- a-SiO2 with an OH site density of 4.1 sites/nm², reaction Ru(tmm)(CO)3 → Ru(tmm)(CO)2* + CO (Ru(tmm)(CO)3 = tricarbonyl(trimethylenemethane)ruthenium) at a full inhibitor layer of HCOOH (bound by HCOOH + OH* → CHO2* + H2O; 4.1 per nm²), less one molecule per cell,, 1.45 nm² supercell, gas pressure 10 Pa: transition-state theory on r²SCAN+rVV10 (remark: not checked against measurements; one patch of a glass that a learned potential made; the slab has a lower form; with estimated vibrations) log10 of the forward prefactor in s⁻¹ at 250 °C, with the adsorbed state as the initial state 11.9, log10(k/s⁻¹) from the adsorbed state at 250 °C -6.0
- a-Si3N4 with an areal density of 4.3 per nm² for NH2 and 4.3 per nm² for NH, reaction HexSH → C6H13S* + H* (by S-H scission, opening one of the surface's Si-N bonds; HexSH = hexanethiol), 1.16 nm² supercell, gas pressure 10 Pa: transition-state theory on r²SCAN+rVV10 (remark: this method missed its lab check on sticking probabilities; its edge-sharing tetrahedra may be unusually reactive; one patch of a glass that a learned potential made; the slab has a lower form; with estimated vibrations) log10 of the forward prefactor in s⁻¹ at 250 °C, with the adsorbed state as the initial state 11.5, log10(k/s⁻¹) from the adsorbed state at 250 °C 3.7
- W(110) (clean surface), reaction Mo(CO)6 → Mo(CO)5* + CO* at a full inhibitor layer of benzenethiol (bound by PhSH → C6H5* + S* + ½ H2; 2.0 per nm²), 1.48 nm² supercell, gas pressure 10 Pa: transition-state theory on r²SCAN+rVV10 (remark: not checked against measurements; with estimated vibrations) log10 of the forward prefactor in s⁻¹ at 250 °C, with the adsorbed state as the initial state 13.1, log10(k/s⁻¹) from the adsorbed state at 250 °C 1.0
- bare Ru(0001), reaction [C6H17N2Si]* + Hf(NEtMe)4 → NEtMe* + [C6H17N2Si]Hf(NEtMe)3* (Hf(NEtMe)4 = tetrakis(ethylmethylamido)hafnium) at a full inhibitor layer of bis(dimethylamino)dimethylsilane (bound by SiMe2(NMe2)2 → SiC6H17N2* + ½ H2; 1.9 per nm²), less one molecule per cell,, 1.57 nm² cell, gas at 10 Pa: transition-state theory on r²SCAN+rVV10 (remark: not checked against measurements; from a constrained structure, not a true saddle; with estimated vibrations) log10 of the forward prefactor in s⁻¹ at 250 °C, with the adsorbed state as the initial state 9.7, log10(k/s⁻¹) from the adsorbed state at 250 °C -15.4